## Si• dangling bond, back-bonded to C, C and O, near the SiO2/3C-SiC(001) interface, 0.8 Å into the 3C-SiC from interface 1, total charge 0, reaction: Si• + H2 → Si-H + H
hybrid DFT (HSE06) results
remark: one path at one site in one model; may include a change elsewhere in the stack; this method missed its lab check
transition-state energy, E_TS, with the bare neutral dangling bond and H2 in the gas phase as the energy zero: 1.54 eV
E(separated products) − E(separated reactants): 1.10 eV